Simulation summary

- Mn31WN32 (I4/mmm): r²SCAN volumetric mass density 6.50 g cm⁻³, energy relative to competing phases 22 meV atom⁻¹, crystal binding energy relative to isolated atoms 4.65 eV per atom, electronic density of states at the Fermi level N(E_F) 0.29 per eV per atom
- KGaSb4 (Pnma): r²SCAN+rVV10 volumetric mass density 5.12 g cm⁻³, crystal binding energy relative to isolated atoms 2.81 eV per atom
- Hf4InN (P2/m): r²SCAN Wulff shape elongation 1.01, flatness of the equilibrium crystal shape 1.38, percentage of total facet area from the dominant form in the equilibrium morphology 31 %, Wulff-averaged surface energy 1.626 J/m², E_f of a 5 nm nanoparticle -0.485 eV per atom, Wulff shape sphericity Ψ 0.90
- CuK₃S₂ (No. 167): a calculation of effective masses (r²SCAN on HSE06's structure, without spin-orbit coupling) energy separation between the CBM and the opposite-spin conduction band edge 0.00 eV, energy of the next band above the CBM at the same k-point, relative to the CBM 1.03 eV, minimum splitting between the top two valence bands near the VBM 0.00 eV, m_h* along the lightest direction 5.99 m₀, effective hole mass m_h* along the direction of largest mass 34.83 m₀, energy separation between the VBM and the opposite-spin valence band edge 0.00 eV
- HfSr₂O₄ (No. 138), neutral O vacancy, in the oxygen-rich limit: r²SCAN E_form 6.7 eV
- Zr₆C₅ (No. 12), isolated Y impurity: r²SCAN E_sol(Y_Zr) 0.62 eV, enthalpy of solution of Y substituting for Zr at the solubility limit 0.62 eV, change in supercell volume on replacing one zirconium atom with yttrium 5.4 Å³
- (1 0 0) SnSrLi₂Te₄ surface (No. 121): r²SCAN valence band maximum below the vacuum level 6.0 eV
- Ba2GeSe4 (P21/m): r²SCAN+rVV10 heat of formation -1.6 eV per atom
- SnHgAg₂Se₄ (No. 31): r²SCAN+rVV10 bulk modulus B_0 48 GPa
- Al₃CdSr (No. 119): r²SCAN modulus of rigidity 41 GPa, elastic modulus (E) 99 GPa
- (0 0 1) HgLi₂SiO₄ surface (No. 121): band alignment in G0W0 (on r²SCAN's bands) ionisation energy of the most stable surface (G₀W₀) 5.83 eV, EA (G0W0, most stable surface) 2.34 eV
- InCu₂BSe₄ (No. 121): r²SCAN volumetric mass density 5.79 g cm⁻³, energy relative to competing phases 47 meV atom⁻¹, crystal binding energy relative to isolated atoms 3.66 eV per atom
- CuLiO (No. 139): HSE06 magnetic moment per atom 0.0 μ_B/atom
- (2 0 1) CuBiOSe surface (No. 129): r²SCAN+rVV10 γ_surf 0.7 J/m²
- PtNb₂Te₆ (No. 12): vdW-DF-cx volumetric mass density 8.11 g cm⁻³, energy relative to competing phases 49 meV atom⁻¹, electronic density of states at the Fermi level N(E_F) 0.21 per eV per atom
- (1 0 1) CdAg₂SiS₄ surface (No. 7): r²SCAN γ_surf 0.4 J/m²
- AlIn₇P₈ (No. 216): r²SCAN volumetric mass density 4.47 g cm⁻³, energy relative to competing phases 10 meV atom⁻¹, crystal binding energy relative to isolated atoms 3.38 eV per atom
- Cd4TeSe3 (P-43m): an optimally tuned hybrid with spin-orbit coupling calculated band gap 1.6 eV
- Dy3Au4Zn2 (Pnma): r²SCAN+rVV10 volumetric mass density 12.91 g cm⁻³, energy relative to competing phases 24 meV atom⁻¹, electronic density of states at the Fermi level N(E_F) 0.52 per eV per atom
- (0 0 1) ZnHfGe₂ surface (No. 129): the study of adsorption in the RPA (on RPBE's orbitals and structures) RPA site-preference energy of CO (top minus best other site) -0.50 eV
- YSbSe₃ (No. 11): HSE06+D3 magnetic moment per atom 0.0 μ_B/atom
- (1 0 3) Ti₂Ge surface (No. 62): r²SCAN workfunction 3.9 eV
- VMn₈Ca₈Si₇O₃₂ (No. 8): HSE06 volumetric mass density 3.49 g cm⁻³, energy relative to competing phases 6 meV atom⁻¹
- CaCu5-type LaNi5 (P6/mmm), (10-10) surface: r²SCAN r²SCAN adsorption energy of H₂O -0.82 eV